{"formula": "AgCuCoSn", "sg": "No. 47", "case": "+4.5% shear strain between [010] and [100]", "xc": "r2SCAN meta-GGA", "DOS within ~0.2 eV of E_F [states/eV per atom]": 0.619, "Fermi velocity averaged over the Fermi surface [10⁵ m/s]": 3.792, "energy relative to the unstrained structure [meV per atom]": 8.178, "shearing stress [GPa]": 4.012}
{"formula": "Pd7Ge", "sg": "No. 225", "case": "+2.4% biaxial strain in the (001) plane, other dimensions held", "xc": "DFT (PBEsol)", "DOS within ~0.2 eV of E_F [states/eV per atom]": 1.364, "energy relative to the unstrained structure [meV per atom]": 19.03, "mean in-plane stress σ_∥ (positive = tensile) [GPa]": 8.587}
{"formula": "Au5Ag4Sb", "sg": "No. 156", "case": "at 8 GPa", "xc": "HSE06 hybrid DFT", "DOS within ~0.2 eV of E_F [states/eV per atom]": 0.209}
{"formula": "CuSb", "sg": "No. 11", "xc": "optB88-vdW", "DOS within ~0.2 eV of E_F [states/eV per atom]": 0.417, "Fermi velocity averaged over the Fermi surface [10⁵ m/s]": 9.501}